Simulation summary

compound, space group, method, result
pyrochlore lutetium stannate, -, "the study of doping limits (r2SCAN, against HSE06's band edges)", n-type doping limit below the conduction-band bottom 0.45 eV; p-type doping limit above the valence-band top 1.14 eV; lower doping limit 0.45 eV
monoclinic Be2ZnTe3, Cc, "the study of doping limits (r2SCAN, against HSE06's band edges)", n-type doping limit below the conduction-band bottom 0.87 eV; p-type doping limit above the valence-band top -0.80 eV
MgHg2Se3, Imm2, "the study of doping limits (r2SCAN, against HSE06's band edges)", n-type doping limit below the conduction-band bottom -0.61 eV; p-type doping limit above the valence-band top 0.17 eV; higher doping limit 0.17 eV
Ca3MgSe4, P4/mmm, "the study of doping limits (r2SCAN+rVV10, against HSE06's band edges)", n-type doping limit below the conduction-band bottom 0.10 eV
Al2Te3, Cc, "the study of doping limits (r2SCAN+rVV10, against HSE06's band edges)", n-type doping limit below the conduction-band bottom 0.26 eV; p-type doping limit above the valence-band top -0.17 eV
orthorhombic V2Te2O9, Fdd2, "the study of doping limits (r2SCAN, against HSE06's band edges)", n-type doping limit below the conduction-band bottom 0.37 eV
trigonal AlSiCN, P3m1, "the study of doping limits (r2SCAN, against HSE06's band edges)", n-type doping limit below the conduction-band bottom 1.12 eV; p-type doping limit above the valence-band top 1.06 eV; higher doping limit 1.12 eV
monoclinic Au2HgGeSeS3, Cm, "the study of doping limits (r2SCAN, against HSE06's band edges)", n-type doping limit below the conduction-band bottom 1.13 eV
4H-silicon carbide, -, "the study of doping limits (r2SCAN, against HSE06's band edges)", n-type doping limit below the conduction-band bottom -1.26 eV; p-type doping limit above the valence-band top -0.67 eV
tetragonal TlNaTe, P4/nmm, "the study of doping limits (r2SCAN+rVV10, against HSE06's band edges)", n-type doping limit below the conduction-band bottom 0.464 eV; p-type doping limit above the valence-band top 0.29 eV
trigonal barium antimonate, P-31m, "the study of doping limits (r2SCAN, against HSE06's band edges)", n-type doping limit below the conduction-band bottom -0.79 eV
Al4SiC4, P63mc, "the study of doping limits (r2SCAN, against HSE06's band edges)", n-type doping limit below the conduction-band bottom 0.81 eV; higher doping limit 1.21 eV